First-principles data

* intermediate species in In–N bond rupture via F⁻ attack on In(NH<sub>2</sub>)<sub>2</sub>(NH<sub>3</sub>)-NHIn(NH<sub>2</sub>)<sub>2</sub>(NH<sub>3</sub>) (a molecular model of InN) in aqueous medium, 3 further explicit waters, etchant at 1 mol/L, a path on which the metal first binds the new group; at this point: with the bond whole and a new group other than water on the metal: ωB97M-V/SMD//B3LYP-D4 In(central)–N(leaving) Wiberg index 0.37, IAO charge on the central In atom 1.43 e, charge of the departing N atom in the intrinsic atomic orbital basis -1.01 e